Simulation summary

crystal, symmetry, functional, result
B2 ReTi, -, r2SCAN, states at the Fermi level 0.71 per eV per atom
cubic CuY8Se7, "Fm-3m, #225", r2SCAN, "electrons per atom (filled shells, Y 4d) 2.2; electrons per atom (filled shells, Cu 3d) 9.6; band centre from the Fermi level (filled shells, Cu 3d) -3.49 eV; electrons per atom (filled shells, Se 4p) 4.6; band centre from the Fermi level (filled shells, Se 4p) -5.03 eV"
tetragonal Sn3Zn4Sr, "P4/mmm, #123", r2SCAN, quadrupole coupling size (Zn) 6.14 MHz; highest NQR line (Zn) 1.78 MHz
rhombohedral SnPu3Rb3Se8, "R-3m, #166", r2SCAN+rVV10, states at the Fermi level 0.55 per eV per atom
monoclinic Zr5HfN6, "C2/m, #12", r2SCAN, elastic constant (C46) 45.6 GPa
monoclinic Al2FeBr8, "C2/m, #12", HSE06, calculated band gap 3.99 eV
tetragonal Sn8Pd3Mg4, "P-4m2, #115", r2SCAN, states at the Fermi level 0.43 per eV per atom
monoclinic V4TiCoO12, "C2, #5", HSE06, sizes of the largest moments within atomic spheres (Co) 2.62 μB; sizes of the largest moments within atomic spheres (V) 0.70 μB